Simulation summary

- Rb₂PtTe₂ in Immm, (100) surface, 6.0 Å thick film: r2SCAN (remark: doubtful) work function φ 3.4 eV
- Ti₄Ir₃ in P1̄, (010) surface, 11.5 Å thick film: HSE06 work function φ 4.0 eV
- B2 ScPt in Pm-3m, (110) surface, 9.2 Å film: r2SCAN+SOC work function φ 3.7 eV
- Li2MgIn in Fm-3m, (110) surface, 9.4 Å film: r2SCAN work function φ 3.6 eV